Formula	Symmetry	Case	Functional	Remark	Result
Ga4BP4Sb	R3m	-	MACE-MPA-0 (machine-learned potential)	-	incompressibility 75 GPa
Cs2YbBrCl3	Cmcm	-	MACE-MPA-0 (machine-learned potential)	-	incompressibility 16 GPa
PtCuGaIn	F-43m	-	rSCAN	-	DOS near E_F (about ±0.2 eV) 0.231 states/eV per atom; mean carrier speed at the Fermi energy 11.46 10⁵ m/s
B5N2Sb3	Cm	-	DFT (PBEsol)	-	DOS near E_F (about ±0.2 eV) 0.117 states/eV per atom
NbSiC2	R3m	-	vdW-DF-cx	-	DOS near E_F (about ±0.2 eV) 0.474 states/eV per atom; mean carrier speed at the Fermi energy 3.290 10⁵ m/s
Hf3Cr2In3	Immm	alternating spin-up and spin-down (010) planes	DFT (PBEsol)	-	theoretical bandgap energy 0.00 eV
Al2Ga2STe5	Cm	-	r2SCAN meta-GGA	-	ρ_calc 4.687 g/cm^3; average distance from each atom to its closest neighbor 2.515 Å; length of lattice vector a 13.78 Å; unit-cell edge length b 4.085 Å; c 11.95 Å; conventional unit-cell parameter β 114.6 °
TiRhP	Pnma	-	DFT (PBEsol)	-	cell volume per atom 13.4 Å³/atom
ZrSPo	Pnma	+3% axial strain in the [100] direction	rev-vdW-DF2	-	theoretical bandgap energy 0.00 eV
HfTi2Fe3Ir3Ga3	Imm2	-	PET-OMat-S (machine-learned potential)	-	lowest q = 0 optical phonon frequency ν_opt (minus sign if imaginary) 94.39 1/cm
YGaAl2N4	C2/m	-	DFT (PBEsol)	-	cell volume per atom 10.2 Å³/atom
AuAgCu2In	R3m	-	DFT (PBEsol)	-	theoretical bandgap energy 0.00 eV
SrAl2ZrO6	R32	-	PBE0@PBE	-	theoretical lowest direct band-gap energy E_dir 6.123 eV
Pb3SnO	Pm-3m	-	r2SCAN meta-GGA	-	ΔH_f -0.32 eV atom⁻¹
Rb2NbBr4I2	I4/mmm	-	DFT (PBEsol)	-	theoretical bandgap energy 0.00 eV
K2BaIrO5	Immm	-	MACE-MPA-0 (machine-learned potential)	-	lowest q = 0 optical phonon frequency ν_opt (minus sign if imaginary) 56.08 1/cm
Ni3Pb	Pm-3m	on the lattice of Pd3Pb	AM05	-	highest spin magnetic moment among all atomic sites 0.000 Bohr magnetons
PbFe4As10O22	P-1	ε_biax = +0.5% in the (001) plane	r²SCAN+rVV10	not the ground state	highest spin magnetic moment among all atomic sites 4.084 Bohr magnetons
YCuSnS3	P2_1/m	-	DD-PBE0+SOC	-	theoretical bandgap energy 2.02 eV
BiAuF6	Fm-3m	-	r2SCAN meta-GGA	-	ρ_calc 5.317 g/cm^3; average distance from each atom to its closest neighbor 2.145 Å; length of lattice vector a 8.660 Å; Bi-site bond length averaged over the 6 nearest neighbours 2.192 Å
NbW2MoS8	P3m1	+2.4% axial strain in the [1-100] direction	r²SCAN+rVV10	-	length of lattice vector a 3.265 Å; c 24.68 Å; ρ_calc 6.017 g/cm^3; average distance from each atom to its closest neighbor 2.422 Å; distance from sulfur to the closest atom in its first coordination shell 2.411 Å; d_max from S to its first coordination shell 2.462 Å
SnHgS2	P3m1	-	PET-OMat-S (machine-learned potential)	-	cell volume per atom 30.8 Å³/atom
CaCoSb2	P4/nmm	at p = 4 GPa	DFT-LDA	-	net magnetization 0.12 Bohr magnetons per atom
Sc2VAsO8	Amm2	-	SevenNet-0 (machine-learned potential)	-	arithmetic mean of the Voigt and Reuss shear moduli 42.33 GPa; Young's modulus (Voigt–Reuss–Hill average) 107.6 GPa; Poisson's ratio (Voigt–Reuss–Hill average) 0.271; speed of sound (longitudinal, polycrystalline) 6.168 km s⁻¹; shear sound speed (polycrystalline) 3.458 km s⁻¹; Debye temperature Θ_D from the average sound velocity 482.0 K